First-principles data

LAK on r2SCAN geometries predicts that an In atom (neighbours O at 2.06, 2.08 and 2.14 Å; H at 1.71 Å; nearest metal Zn at 3.16 Å; 1.71 Å from the defect) at interstitial H (charge -1; as H on metal; nearest metals In at 1.7 Å, Zn at 2.8 Å, Ga at 3.6 Å and Ga at 3.8 Å) in InGaZnO4 in a low-density amorphous state at 4.75 g/cm³ (remark: such values missed their lab check, which had only other elements; a learned potential made the glass; usually not the lowest form at this charge) has a ¹¹⁵In nuclear quadrupole coupling constant (C_Q) of -418 MHz and a quadrupolar asymmetry of 0.40.